First-principles data

crystal; space group; functional; V/N [Å³ per atom]
trigonal B16 Ti7 Zr6; P-3m1; r²SCAN; 11.2
hexagonal As1 La1 Ni1; P63/mmc; PBE; 20.7
orthorhombic In2 Rh1 Y1; Cmcm; r²SCAN; 21.7
PbMg2F6; C2/m; HSE06; 14.6